DFT results

| formula | case | method | remark | result |
|---|---|---|---|---|
| RuO(chd)* dissociation to RuO* + chd* on the (0001) surface of ruthenium | chd: 1,3-cyclohexadiene | RPBE//rev-vdW-DF2 | an adsorbate's ring lies on the surface, and has nearly left its metal; the barrier may be too low, as DFT didn't follow the whole path | barrier height from the adsorbed reactant to the transition state 1.02 eV |
| the reaction TiCpCl3* → TiCl3* + (Cp)* on Si-terminated C54-TiSi2(111) precovered with 7.3 CH3 per nm² | 1.36 nm² cell | r²SCAN+rVV10//rev-vdW-DF2 | the same calculation in rev-vdW-DF2 missed its lab check on clean surfaces' barriers; the surface itself rearranges; the layer rearranges into a lower form than its reference; counts from the reactant's rearranged layer; the top may be too high, as its layer is in a higher form than the reactant's; may include a further rebuilding of the surface; only an estimate, as no saddle converged | barrier height from the adsorbed reactant to the transition state 3.24 eV |
| reaction MoO2(acac)2* → MoO2(CH3C(O)CC(CH3)O)(acac)* + H* on Mo(110) precovered with 9.1 O per nm² | 1.75 nm² cell, acac: acetylacetonate | r²SCAN+rVV10//rev-vdW-DF2 | the same calculation in rev-vdW-DF2 missed its lab check on clean surfaces' barriers; the barrier may be too high, as the path starts above the reactants' lowest state | barrier height from the adsorbed reactant to the transition state 1.38 eV; saddle-point energy with respect to the gaseous reactant -4.34 eV; change in transition-state energy from the clean surface, with both energies relative to the gas 1.65 eV |
| dissociation of adsorbed C2H5 into C2H4* and H* on Al-terminated ZrAl3(110) (D0₂₃ structure) | - | r²SCAN+rVV10//rev-vdW-DF2 | the same calculation in rev-vdW-DF2 missed its lab check | barrier height from the adsorbed reactant to the transition state 1.26 eV |